DFT results

Ta2Nb9 (space group C2/m), +1.5% uniaxial strain along [001]
functional: PET-OMAD-S (machine-learned potential)
energy relative to the unstrained cell: 0.594 meV/atom
uniaxial stress, positive in tension: 0.724 GPa

VMgS₂ (space group C2/m, #12)
functional: DFT (LDA)
magnetic moment: 0.00 μB per atom

Cu₅Pd (space group P-62m, #189)
functional: BLYP
volume: 13.1 Å³ per atom

Sr₂As₂O₂Se₃ (space group C2/m, #12)
functional: DFT-HSE06
calculated band gap: 1.37 eV

C8O4S2 (space group Pnnm)
functional: r2SCAN+D4
remark: doubtful
electron effective mass: 2.69 electron masses

orthorhombic tridymite (SiO₂) (space group C222₁, #20)
functional: GLLB-SC
calculated band gap: 10.11 eV
experiment: SiO2 (phase not stated): band gap = 9.0 eV (indirect)

Sn₃VTi₄ (space group I4/mmm, #139)
functional: DFT-PBEsol
formation energy: -0.26 eV per atom

Ti3Co3RhAl (space group C2221)
functional: PET-OMat-S (machine-learned potential)
shear modulus (Hill average): 74.36 GPa
Young's modulus (Hill average): 192.5 GPa
Poisson's ratio (Hill average): 0.294
longitudinal speed of sound in a polycrystal: 6.055 km/s
transverse speed of sound in a polycrystal: 3.270 km/s
elastic Debye temperature: 457.1 K

TiCs₂I₃Cl₃ (space group Fmm2, #42)
functional: DFT (LDA)
calculated smallest direct gap: 0.804 eV

HfCuLa₃Se₇ (space group P6₃, #173)
functional: PET-OMat-S (machine-learned potential)
remark: without LO-TO splitting
highest zone-center phonon: 244 cm⁻¹

Co₂YGe₂ (space group I4/mmm, #139)
functional: r2SCAN+rVV10
calculated band gap: 0.00 eV

Sn₃As₂Se₆ (space group P-31m, #162)
functional: MACE-MPA-0 (machine-learned potential)
bulk modulus: 41 GPa

Pt₁₀TiTa (space group Pmmm, #47)
functional: DFT-PBEsol
volume: 15.1 Å³ per atom

Ba2NiPtO6 (space group P3m1)
functional: DFT-PBEsol
calculated smallest direct gap: 1.046 eV

Sc₂Sr₂BaO₆ (space group I4/mmm, #139)
functional: DFT-PBEsol
hole mass (harmonic mean over directions): 1.318 m_e

LuKTe₄ (space group P4/nbm, #125)
functional: DFT-r2SCAN
lowest optical phonon at the zone centre (negative if imaginary): 44.50 cm⁻¹

MgZnHg2SeTe3 (space group Aem2)
functional: PET-OMat-S (machine-learned potential)
volume: 32.4 Å³ per atom

Zn2Al (space group C2/c)
functional: PET-OMAD-S (machine-learned potential)
formation energy: 0.03 eV per atom

Sn13C (space group I-4m2), at 4 GPa
functional: r2SCAN-L
density of states within about 0.4 eV of the Fermi level: 0.183 states/eV per atom

Hf₃Te₂ (space group I4/mmm, #139), (001) in-plane biaxial strain of -1.2%
functional: HSE06+D3(BJ)
density of states within about 0.2 eV of the Fermi level: 0.283 states/eV per atom
energy relative to the unstrained cell: 5.574 meV/atom
mean in-plane stress, positive in tension: -3.318 GPa

Pb₃O₄ (space group Pbam, #55), under 3 GPa pressure
functional: DFT-HSE06
longest distance from Pb to its first shell of neighbours: 2.929 Å
change in volume: -7.307 %

TlRb₂PO₄ (space group Imm2, #44)
functional: DFT-PBEsol
electron effective mass: 1.07 electron masses

AlInY₃N₅ (space group R3m, #160)
functional: PET-OMat-S (machine-learned potential)
bulk modulus: 162 GPa

Mg6SnAl (space group P4/mmm), on the lattice of Mg6GaAl
functional: DFT-r2SCAN
bulk modulus: 60 GPa

Cu₃Co₄Fe (space group Pmmm, #47), (100) in-plane biaxial strain of +1%
functional: DFT-PBEsol
magnetic moment: 1.14 μB per atom

Rh₆Hf₂C (space group Fm-3m, #225)
functional: PET-OMat-S (machine-learned potential)
volume: 14.3 Å³ per atom

Ni₇Hf (space group P-6m2, #187), +1.2% shear deformation between [1-100] and [0001]
functional: MACE-MPA-0 (machine-learned potential)
energy relative to the unstrained cell: 0.298 meV/atom
shear stress: 0.666 GPa

ordered Sc₀.₂₅In₀.₂₅Al₀.₅N (space group P3m1, #156), uniaxial [0001] strain of -2%
functional: DFT-r2SCAN
calculated band gap: 2.26 eV

TiHf₂N (space group Cmmm, #65)
functional: DFT-HSE06
density of states within about 0.2 eV of the Fermi level: 0.392 states/eV per atom
mean Fermi velocity: 4.443 10⁵ m/s

chalcopyrite ZnSiP₂, (001) in-plane biaxial strain of +1.6%
functional: DFT-r2SCAN
calculated smallest direct gap: 1.383 eV
experiment: unstrained ZnSiP2 (I-42d): smallest direct gap = 2.96 eV (300 K, electroreflectance)

Y₅LaAs₆ (space group C2/m, #12), (010) in-plane biaxial strain of +2%
functional: DFT-HSE06
calculated band gap: 0.00 eV

C₄H₈N₁₂O₆ (space group P2₁/c, #14)
functional: rVV10
electron effective mass: 3.32 electron masses